Task: estimate the optB86b-vdW on r²SCAN geometries result for Ge dissolved in RuAl (ruthenium monoaluminide) (space group No. 221) (rich limits from the elemental reference phases or the onset of spontaneous vacancy formation, neglecting secondary compound phases) (remark: the same calculation in r2SCAN missed its lab check; this route is in doubt).
Answer: equilibrium E_a for Ru-vacancy-assisted diffusion from the ground-state site, Ru-rich 5.11 eV, equilibrium activation energy Q for diffusion via Al vacancies in the Ru-rich limit, measured from its lowest-energy site 5.33 eV, equilibrium activation energy Q for diffusion via Ru vacancies in the Al-rich limit, measured from its lowest-energy site 2.17 eV and equilibrium E_a for Al-vacancy-assisted diffusion from the ground-state site, Al-rich 7.41 eV